Calculated properties

Task: estimate the r2SCAN+U result for tetragonal NdCdCr₂O₈ (I-4m2).
Answer: energy separation to the next valence band of the same spin 1.97 eV

Q: What does DFT (r2SCAN) give for tetragonal YbZn₁₁ (I4₁/amd)?
A: The bulk modulus K is 90 GPa.